Computed values

Compound & Space group & System & Theory & Remark & Result & expt. \\
\hline
Cs4PdPtC4 & P-3m1 & Ag substituting for Pd, 1 in 4 & DFT-LDA & doubtful & total spin magnetic moment of the cell 0.002 μ_B; largest atomic spin magnetic moment 0.000 μ_B & - \\
Ga3AlPAs3 & Cm & (010) surface, 7.9 Å film & r2SCAN meta-GGA & - & ionization energy 5.42 eV & - \\
ZnWO4 & P2/c & (001) surface, 7.5 Å film & PW91 & - & ionization energy 7.38 eV & - \\
TaWSe4 & Cm & sheet, 2 layers & PBE+D3(BJ) & - & avg. NN distance r$_{NN}$ 2.554 Å; vertical height h between the lowest and highest atoms 9.690 Å; average interlayer spacing 6.278 Å & - \\
GaAlNAs & R3m & neutral Al-on-Ga antisite, 28-atom cell, from the pure elements & GGA-PBE & - & formation enthalpy -0.73 eV & - \\
hcp Ru & P63/mmc & (10-10) surface, 7.0 Å film & GGA-PBEsol & - & vacuum work function 4.95 eV & work function = 4.6 eV (single crystal, (10-10) face, recommended from several methods) \\
BaAgAs(11$\bar{2}$0) surface & P6$_3$/mmc & 11.4 Å thick film & HSE06+D3(BJ) & - & CBM depth below vacuum 3.13 eV & - \\
SrCeO$_3$(11$\bar{2}$0) surface & P3m1 & 3.9 Å thick film & PBE+D3 & - & CBM depth below vacuum 2.56 eV & - \\
HfZrCO & R3m & - & GGA-PBE & - & D(E) averaged from about 0.4 eV below to about 0.4 eV above E$_F$ 0.285 states/eV per atom & - \\
TiSiO$_4$ & Cmmm & - & GGA-PBEsol & - & bulk elastic modulus 257 GPa & - \\
θ-Al2O3 & C2/m & (100) surface, 5.8 Å film & GGA-PBEsol & - & CBM depth below vacuum 2.65 eV & Al2O3 (phase not stated): electron affinity = 1.92 eV \\
Sn$_3$SiGe$_4$ & P$\bar{4}$3m & Sb-on-Si substitution (Sb$_{Si}$), 1 in every 4 substituted & BLYP & doubtful: it includes the strain energy of another functional's geometry & substitution energy E$_{sub}$ 0.05 eV & - \\
Cr(001) surface & Im$\bar{3}$m & 9.9 Å thick film & rev-vdW-DF2 & doubtful & D(E) averaged from about 0.2 eV below to about 0.2 eV above E$_F$ 1.267 states/eV per atom & - \\
Sn$_7$Si & P3m1 & neutral Sn vacancy (V$_{Sn}$) (site 6 of 7), Si-rich limit, 32-atom supercell & rSCAN & doubtful & formation enthalpy 1.92 eV & - \\
RbTaO$_3$ & P4mm & - & optB86b-vdW & - & calculated electronic band gap 2.31 eV & - \\
Y$_4$P$_2$SeS$_2$ & P$\bar{4}$2m & - & PET-MAD-S 1.6 (machine-learned potential) & - & modulus of rigidity (Hill average) 9.52 GPa; E$_{Hill}$ 26.90 GPa; max. Γ phonon freq. (computed cell) 372.8 cm-1; energy relative to the composition-weighted average of Y$_4$P$_2$Se$_3$ and Y$_4$P$_2$S$_3$ in their P$\bar{4}$3m forms -1.880 meV/atom; Poisson's ratio from the Hill-averaged bulk and shear moduli 0.412; polycrystalline longitudinal sound velocity 4.326 km/s & - \\